First-principles data

According to DFT (r2SCAN), PtI2Br (space group C2/c) has a lattice parameter a of 6.945 Å, a b of 11.91 Å, a c lattice constant of 13.15 Å, a crystallographic density Dx of 6.585 g/cc, a ⟨dNN⟩ of 2.566 Å and an interaxial angle β in the conventional cell of 101.3 °.